Simulation summary

[PET-OMAD-S (machine-learned potential)] SiC (silicon carbide) (P3m1), +1% uniaxial strain along [1-100]: κ_l,avg (300 K) = 289.2 W m-1 K-1, 300 K lattice thermal conductivity (LTC) transverse to the c axis = 329.9 W m-1 K-1, κ_ph ∥ c at 300 K = 208.0 W m-1 K-1, lattice thermal conductivity (κ_xx + κ_yy + κ_zz)/3 at 300 K with one isotope per element = 323.0 W m-1 K-1; vs experiment: SiC (6H, P63mc): thermal conductivity 4.9 W/(cm K) (single crystal, in the basal plane, 300 K, n-type, N impurity 1e17 per cm3, longitudinal heat flow); unstrained SiC (6H, P63mc): thermal conductivity 5 W/(cm K), thermal conductivity 273 W/(m K) (single crystal, along c, 300 K, semi-insulating)